Computed values

CuZr2 (I4/mmm) by r2SCAN → superconducting gap Δ 0.089 meV, London penetration length 63 nm, coherence length 730 nm, phonon-enhanced Sommerfeld coefficient 5.4 mJ/(K² mol of formula units), D(E_F) including both spins 0.51 per eV per atom, unscreened plasma energy ħω_pl 3.8 eV
Cr4OF11 (C2), at 600 K by r²SCAN+U → third-order force as a percentage of the second-order force for classical thermal displacements 24, 100 × τ_4ph⁻¹/τ_total⁻¹ for heat-carrying modes 12, percentage of lattice thermal conductivity from wave-like tunnelling 15